C₃NbTaTi₂ (R3m), neutral titanium on the tantalum site, 28-atom cell, from the pure elements by mBEEF (remark: doubtful: it includes the strain energy of another functional's geometry) => defect formation energy -0.61 eV
(101̄0) Pd₂SiY surface (P6₃/mmc), 11.0 Å film by SCAN+rVV10 (remark: doubtful) => density of states within about 0.2 eV of the Fermi level 0.507 states/eV per atom